{"compound": "monoclinic Ni3Li2O6", "space_group": "C2/m, No. 12", "method": "DFT-r2SCAN", "mass per unit volume [g/cm³]": 4.81, "E_hull (compound itself excluded from the hull) [meV per atom]": 36, "E_coh per atom [eV/atom]": 4.49}
{"compound": "trigonal barium antimonate", "space_group": "P-31m, No. 162", "method": "DFT-r2SCAN", "mass per unit volume [g/cm³]": 5.56, "E_hull (compound itself excluded from the hull) [meV per atom]": -155, "E_coh per atom [eV/atom]": 4.76}
{"compound": "BaCaCo2Si2", "space_group": "Pmma", "method": "DFT-r2SCAN", "mass per unit volume [g/cm³]": 4.26, "E_coh per atom [eV/atom]": 4.25, "electronic density of states at the Fermi level N(EF) [per eV per atom]": 0.571}
{"compound": "Se7S2", "space_group": "C2", "method": "r2SCAN+rVV10", "mass per unit volume [g/cm³]": 4.33, "E_hull (compound itself excluded from the hull) [meV per atom]": 17, "E_coh per atom [eV/atom]": 2.77}
{"compound": "cubic AuCaSb", "space_group": "F-43m, No. 216", "method": "DFT-r2SCAN", "mass per unit volume [g/cm³]": 7.70, "E_hull (compound itself excluded from the hull) [meV per atom]": -102, "E_coh per atom [eV/atom]": 3.59, "electronic density of states at the Fermi level N(EF) [per eV per atom]": 0.01}
{"compound": "hexagonal barium metasilicate", "space_group": "P63/mmc, No. 194", "method": "DFT-r2SCAN", "mass per unit volume [g/cm³]": 5.49, "E_hull (compound itself excluded from the hull) [meV per atom]": 191, "E_coh per atom [eV/atom]": 6.10, "experiment": "BaSiO3 (P212121): density 4.4 g/cm³ (given as specific gravity)"}
{"compound": "rhombohedral Bi7Te8Se2Cl2", "space_group": "R-3m, No. 166", "method": "r2SCAN+rVV10", "mass per unit volume [g/cm³]": 7.14, "E_hull (compound itself excluded from the hull) [meV per atom]": 33, "E_coh per atom [eV/atom]": 2.82, "electronic density of states at the Fermi level N(EF) [per eV per atom]": 0.26}
{"compound": "orthorhombic zinc(II) oxide", "space_group": "Immm, No. 71", "method": "DFT-r2SCAN", "mass per unit volume [g/cm³]": 6.22, "E_hull (compound itself excluded from the hull) [meV per atom]": 130, "E_coh per atom [eV/atom]": 3.66, "experiment": "ZnO (P63mc): cohesive energy 174 kcal/mol, or 3.77 eV per atom (four-coordinate structure); ZnO (zincite, P63mc): density 5.68 g/cm³ (from specific gravity)"}
{"compound": "rhombohedral IrCuTe2", "space_group": "R3m, No. 160", "method": "optB86b-vdW", "mass per unit volume [g/cm³]": 9.23, "E_hull (compound itself excluded from the hull) [meV per atom]": 155, "electronic density of states at the Fermi level N(EF) [per eV per atom]": 0.43}
{"compound": "orthorhombic AlZnCuK2Te4", "space_group": "I222, No. 23", "method": "r2SCAN+rVV10", "mass per unit volume [g/cm³]": 4.59, "E_hull (compound itself excluded from the hull) [meV per atom]": 31, "E_coh per atom [eV/atom]": 3.13}
{"compound": "Ti2WNi", "space_group": "Fm-3m", "method": "DFT-r2SCAN", "mass per unit volume [g/cm³]": 9.68, "E_hull (compound itself excluded from the hull) [meV per atom]": 81, "E_coh per atom [eV/atom]": 5.65, "electronic density of states at the Fermi level N(EF) [per eV per atom]": 0.44}
{"compound": "cubic Be7Co4V3Si", "space_group": "Fm-3m, No. 225", "method": "DFT-r2SCAN", "mass per unit volume [g/cm³]": 5.45, "E_hull (compound itself excluded from the hull) [meV per atom]": 46, "E_coh per atom [eV/atom]": 4.57, "electronic density of states at the Fermi level N(EF) [per eV per atom]": 0.43}
{"compound": "RuPdGa2", "space_group": "Pmma", "method": "DFT-r2SCAN", "mass per unit volume [g/cm³]": 10.32, "E_hull (compound itself excluded from the hull) [meV per atom]": 44, "E_coh per atom [eV/atom]": 4.51, "electronic density of states at the Fermi level N(EF) [per eV per atom]": 0.34}
{"compound": "GeAs", "space_group": "I4mm", "method": "DFT-r2SCAN", "mass per unit volume [g/cm³]": 6.01, "E_hull (compound itself excluded from the hull) [meV per atom]": 149, "E_coh per atom [eV/atom]": 3.29, "electronic density of states at the Fermi level N(EF) [per eV per atom]": 0.24, "experiment": "density 6.1 g/cm³ (tetragonal high-pressure phase (distorted NaCl), quenched, X-ray density)"}
{"compound": "monoclinic MnK6Sb5S12", "space_group": "C2, No. 5", "method": "r2SCAN+rVV10", "mass per unit volume [g/cm³]": 3.13, "E_hull (compound itself excluded from the hull) [meV per atom]": 24, "E_coh per atom [eV/atom]": 3.40}
{"compound": "tetragonal Ti4SrBa3O12", "space_group": "I4mm, No. 107", "method": "r2SCAN+rVV10", "mass per unit volume [g/cm³]": 5.84, "E_hull (compound itself excluded from the hull) [meV per atom]": 5, "E_coh per atom [eV/atom]": 6.62}
{"compound": "triclinic Ti3MnO7", "space_group": "P-1, No. 2", "method": "DFT-r2SCAN", "mass per unit volume [g/cm³]": 4.40, "E_hull (compound itself excluded from the hull) [meV per atom]": 27, "E_coh per atom [eV/atom]": 6.45}
{"compound": "MnZn5In11AlSn6Sb24", "space_group": "P1", "method": "r2SCAN+rVV10", "mass per unit volume [g/cm³]": 5.61, "E_hull (compound itself excluded from the hull) [meV per atom]": 18, "E_coh per atom [eV/atom]": 2.89, "electronic density of states at the Fermi level N(EF) [per eV per atom]": 0.00}
{"compound": "tetragonal Bi2VNb4", "space_group": "I4/mmm, No. 139", "method": "DFT-r2SCAN", "mass per unit volume [g/cm³]": 9.20, "E_hull (compound itself excluded from the hull) [meV per atom]": 89, "E_coh per atom [eV/atom]": 4.97, "electronic density of states at the Fermi level N(EF) [per eV per atom]": 0.67}
{"compound": "cubic IrBa6O8", "space_group": "Fm-3m, No. 225", "method": "DFT-r2SCAN", "mass per unit volume [g/cm³]": 6.23, "E_hull (compound itself excluded from the hull) [meV per atom]": 135, "E_coh per atom [eV/atom]": 5.15}
{"compound": "trigonal Hg4Zr4C3", "space_group": "P-3m1, No. 164", "method": "DFT-r2SCAN", "mass per unit volume [g/cm³]": 10.30, "E_coh per atom [eV/atom]": 4.95, "electronic density of states at the Fermi level N(EF) [per eV per atom]": 0.333}
{"compound": "orthorhombic PdNi2Ge3", "space_group": "Cmmm, No. 65", "method": "DFT-r2SCAN", "mass per unit volume [g/cm³]": 8.14, "E_coh per atom [eV/atom]": 4.37, "electronic density of states at the Fermi level N(EF) [per eV per atom]": 0.317}
{"compound": "tetragonal lead(IV) sulfide", "space_group": "I4/mcm, No. 140", "method": "rev-vdW-DF2", "mass per unit volume [g/cm³]": 6.34, "E_hull (compound itself excluded from the hull) [meV per atom]": 22}
{"compound": "tetragonal In3FeCu4Te8", "space_group": "P-4, No. 81", "method": "DFT-r2SCAN", "mass per unit volume [g/cm³]": 5.93, "E_coh per atom [eV/atom]": 3.14}